According to DFT (r2SCAN), the (100) face of LaBi3Mn4O12 (Pm) (terminated by 2 O, with O, LaBiMn2, O, 2 O, 2 O and O beneath and, on the other side, terminated by 2 O, with O and Bi2Mn2 beneath) has a mean surface energy γ of 0.96 J/m2 and a tensile surface stress averaged over both faces and all in-plane directions of 1.8 N/m.

According to DFT (r2SCAN), the (210) face of ordered Mg0.25Zn0.75S (P-43m) (terminated by a half-occupied layer of Zn, with a half-occupied layer of S, Zn (out of MgZn) and 2 S beneath, from the bulk band edges) has a VBM depth below vacuum of 6.18 eV.

According to hybrid DFT (HSE06), Si on Ga's site in AgZn3GaS5 (P1) (site 1a at 0.51 0.73 0.2) has a transition level ε(+1/0) measured from the VBM of 2.82 eV and a transition level ε(+1/0) measured down from the CBM of 0.04 eV.

At the r2SCAN+rVV10 level, a self-trapped hole polaron in MgBeSn2As4 (I-4) (remark: no self-trapped carrier was found) shows a self-trapping energy EST of 0.00 eV.

According to r2SCAN with HSE06 band edges, Si on Ga's site in ZnGaAsS (R3m) (in the growth that favours it most) has a midgap formation energy of 0.31 eV.

At the r2SCAN with HSE06 band edges level, Si at the C position in Mg2C3 (Pnnm) (4g site at (0.21, 0.88, 0)) shows a transition level ε(+1/0) measured from the VBM of 0.60 eV and a transition level ε(+1/0) measured down from the CBM of 1.83 eV.

At the hybrid DFT (HSE06) level, the (100) surface of Cs3CdCl5 (I4/mcm) (ending in Cs (out of CsCl2) over 2 Cl (out of CsCl2) and CsCdCl, from the bulk band edges) shows a VBM depth below vacuum of 5.16 eV.

At the DFT (r2SCAN) level, the (101) face of CdGeN2 (I-42d) (terminated by a half-occupied layer of N, with Cd beneath) shows a surface energy per unit area of 1.80 J/m2.

At the hybrid DFT (HSE06) level, Ca on Sn's site in Ca2SnO4 (Pbam) shows an emission bandwidth at 300 K for electron capture by a center of charge -1 of 0.58 eV.

According to DFT (r2SCAN), Ge at the Si position paired with Mg at the Si position in quartz (SiO2) (P3221) (remark: the host may rearrange around Mg_Si(0)) has a pairing energy (energy cost of separating the pair) for Ge(Si)⁰ + Mg(Si)⁰ -> (Ge(Si)-Mg(Si))⁰ of -0.02 eV.

According to DFT (r2SCAN), the (11-20) face of Y6NiIn2 (P-62m) (terminated by 2 Y, with NiIn2 beneath) has a work function φ of 3.13 eV.

At the r2SCAN with HSE06 band edges level, Zn vacancy in Sr2ZnWO6 (P21/c) (in the growth that favours it most) (remark: further charges may be stable; The perfect crystal gains by a distortion that a defect or a carrier set off in another calculation, so it is probably unstable at 0 K, and these numbers are for the undistorted form) shows a midgap formation energy of 1.35 eV.

According to r2SCAN with HSE06 band edges, a B vacancy in RbBS3 (P21/c) (remark: further charges may be stable) has an emission bandwidth at 300 K for electron capture by a center of charge 0 of 0.49 eV.

According to DFT (r2SCAN), the (0001) surface of Ba3MgSb2O9 (P63/mmc) (ending in half a plane of Mg over BaO3, from the bulk band edges) has a VBM depth below vacuum of 4.84 eV.

According to hybrid DFT (HSE06), the (100) face of Ca2GeB2O7 (P-421m) (O-terminated, with Ca beneath, from the bulk band edges) has a VBM depth below vacuum of 7.32 eV.

At the r2SCAN with HSE06 band edges level, an Al interstitial defect in MgO (Fm-3m) (remark: further charges may be stable) shows an E_ZPL (hole capture, initial charge +2) of 4.44 eV, a Franck–Condon shift for hole capture at charge +2 of 2.46 eV, an avg. phonon energy (h⁺ capture at q = +2) of 48 meV, a S (Huang–Rhys, lower bound) for h⁺ capture at q = +2 of 51.4, a classical energy barrier for hole capture by multiphonon emission at charge +2 of 0.40 eV and an Eem (radiative h⁺ capture, initial charge +2) of 1.98 eV.

According to r2SCAN with HSE06 band edges, N at the O position in La2MgNiO6 (R-3) (at the chemical potential limit most favorable to the defect) has a midgap formation energy of 4.45 eV.

At the DFT (r2SCAN) level, the (100) surface of NaHgPO4 (Cmcm) (ending in O over NaHgPO2, from the bulk band edges) shows a VBM depth below vacuum of 7.04 eV.

At the DFT (r2SCAN) level, the (001) face of Hf2Pd (I4/mmm) (Pd-terminated, with Hf beneath) shows a work function φ of 4.54 eV.

At the r2SCAN+rVV10 level, a small electron polaron in Ag2In2Te3S (C2) (remark: no self-trapped carrier was found) shows a self-trapping energy EST of 0.00 eV.

According to r2SCAN+rVV10, the (11-2) face of AsTeSe (C2/m) (AsTeSe-terminated, with AsTeSe beneath, from the bulk band edges) has an electron affinity (EA) of 4.53 eV.

According to hybrid DFT (HSE06), Tm on Zn's site in Zn5Se4S (R3m) (site 3a at 0 0 0) (remark: 4f levels left out) has a transition level ε(+1/0) measured from the VBM of 2.43 eV and a transition level ε(+1/0) measured down from the CBM of 0.02 eV.

At the hybrid DFT (HSE06) level, a statistically disordered mixed crystal of Sr0.667Ca0.333Ta2O6 (Pnma) shows a calculated SOC-corrected band gap of 4.93 eV and a calculated bowing parameter b of the energy gap of 0.01 eV.

According to r2SCAN with HSE06 band edges, interstitial O in γ-Ca2GeO4 has a number of unpaired electrons per defect of charge +2 of 0.00, a number of unpaired electrons per defect of charge +1 of 1, a number of unpaired electrons per defect of charge 0 of 0.00, a number of unpaired electrons per defect of charge -1 of 1 and a number of unpaired electrons per defect of charge -2 of 0.00.

At the r2SCAN with HSE06 band edges level, B at the Si position in Ag4SiO4 (P42/n) (chemical potentials set by the host's decomposition products) (remark: further charges may be stable) shows a midgap formation energy of 0.66 eV.

At the r2SCAN+rVV10 with HSE06 band edges level, N at the Se position in ordered ZnTe0.5Se0.5 (P-4m2) shows a transition level ε(0/-1) measured from the VBM of 0.07 eV and a transition level ε(0/-1) measured down from the CBM of 1.91 eV.

At the DFT (r2SCAN) level, the (0001) surface of Ti2CS (P63/mmc) (ending in half a plane of S over Ti) shows a vertical relaxation of surface sulfur (negative towards the centre of the slab) of -0.05 Å.

According to hybrid DFT (HSE06), the (101) face of La2HfO5 (Pnma) (terminated by a half-occupied layer of O, with Hf beneath, from the bulk band edges) has an electron affinity (EA) of 0.99 eV.

At the DFT (r2SCAN) level, the (001) surface of PtCuIn4 (P4/mmm) (ending in Cu over 2 In and, on the other side, ending in 2 In over Pt) shows a mean surface energy γ of 1.00 J/m2 and a tensile surface stress averaged over both faces and all in-plane directions of -0.4 N/m.

At the DFT (r2SCAN) level, the (110) face of CaAlSiO4F (C2/c) (SiO-terminated, with O beneath and, on the other side, Ca-terminated, with O beneath) shows a mean surface energy γ of 1.40 J/m2, a height of occupied surface states above the valence-band maximum (VBM) of 0.82 eV and a tensile surface stress averaged over both faces and all in-plane directions of -1.6 N/m.

At the r2SCAN with HSE06 band edges level, a Li interstitial defect in C-type Y2O3 (at the chemical potential limit most favorable to the defect) shows an energy of formation for net charge +1 with the electron chemical potential at the VBM of -3.73 eV.

According to DFT (r2SCAN), the (112) face of ordered Cd0.5Zn0.5S (P-4m2) (S-terminated, with CdZn beneath) has a vertical relaxation of surface sulfur (negative towards the centre of the slab) of 0.11 Å.